Computed values

Task: estimate the PBEsol on rescaled r2SCAN geometries result for an unsupported Ø 1.04 nm nanowire with [110] axial orientation, made of Mo [Im-3m] (24 atoms per repeat, 300 K, current along the wire) (remark: not checked against measurements).
Answer: ballistic conductance G with a rigid -0.2 eV shift of the Fermi level 8.68 G₀, ballistic conductance G with a rigid -0.1 eV shift of the Fermi level 9.57 G₀, ballistic conductance G with a rigid +0.1 eV shift of the Fermi level 7.67 G₀ and ballistic conductance G with a rigid +0.2 eV shift of the Fermi level 7.34 G₀

Q: What does PBEsol on rescaled r2SCAN geometries give for a free-standing 0.47 nm diameter [111] nanowire of Ag [Fm-3m] (7 atoms per repeat, 300 K, current along the wire) (remark: not checked against measurements; very sensitive to the Fermi level; run without spin, though it may be magnetic)?
A: The ballistic conductance G with a rigid -0.2 eV shift of the Fermi level is 2.08 G₀, the ballistic conductance G with a rigid -0.1 eV shift of the Fermi level is 2.00 G₀, the ballistic conductance G with a rigid +0.1 eV shift of the Fermi level is 0.977 G₀ and the ballistic conductance G with a rigid +0.2 eV shift of the Fermi level is 0.274 G₀.